Calculated properties

Q: What does r²SCAN give for Ca3PbSn2 in No. 63?
A: The smallest principal plasma frequency ħω_p is 2.27 eV, the integrated solar absorptance A_sol of an optically flat surface is 57 %, the −ε′/ε″ (555 nm) is 0.00, the R(555 nm) is 47 %, the visible light transmittance of a film 10 nm thick is 23 % and the reflectivity difference ΔR between polarisations at λ = 555 nm is 27 points.

Task: estimate the r2SCAN+rVV10 result for Zr2PCl2 in No. 166 (wavelength: 633, thickness: 10).
Answer: smallest principal plasma frequency ħω_p 0.45 eV, intermediate principal plasma energy normalized to the largest 1, R(633 nm) 46 %, −ε′/ε″ (633 nm) 0.00, L* colour parameter 68 and CIE a* 5

Q: What does GGA-PBEsol give for NaTl2Bi in No. 225 (wavelength: 300, thickness: 10)?
A: The smallest principal plasma frequency ħω_p is 2.10 eV, the intermediate principal plasma energy normalized to the largest is 1, the R(300 nm) is 76 %, the −ε′/ε″ (300 nm) is 1.97, the L* colour parameter is 85 and the CIE a* is -2.

Task: estimate the GGA-PBEsol result for SrMg2Cd in No. 225 (wavelength: 633, thickness: 10).
Answer: smallest principal plasma frequency ħω_p 4.33 eV, R(633 nm) 66 %, −ε′/ε″ (633 nm) 0.61, L* colour parameter 84, CIE a* 1 and CIE 1976 colour parameter b* -4

Q: What does GGA-PBEsol give for L12 Cu3Al in No. 221 (wavelength: 800, thickness: 10)?
A: The smallest principal plasma frequency ħω_p is 8.87 eV, the R(800 nm) is 95 %, the −ε′/ε″ (800 nm) is 7.89, the L* colour parameter is 74, the CIE a* is 4 and the CIE 1976 colour parameter b* is -8.

Task: estimate the r2SCAN+rVV10 result for SrAu4Zn in No. 65 (wavelength: 827, thickness: 10).
Answer: smallest principal plasma frequency ħω_p 5.06 eV, R(827 nm) 82 %, −ε′/ε″ (827 nm) 1.85, L* colour parameter 88, CIE a* -1 and CIE 1976 colour parameter b* 15

Q: What does r²SCAN give for CaDyS2 in Fd-3m?
A: The smallest principal plasma frequency ħω_p is 4.52 eV, the integrated solar absorptance A_sol of an optically flat surface is 45 %, the visible light transmittance of a film 200 nm thick is 7 % and the intermediate principal plasma energy normalized to the largest is 1.

Task: estimate the r²SCAN result for ordered AgTe0.25S1.75 in No. 146.
Answer: smallest principal plasma frequency ħω_p 4.03 eV, integrated solar absorptance A_sol of an optically flat surface 55 % and visible light transmittance of a film 200 nm thick 7 %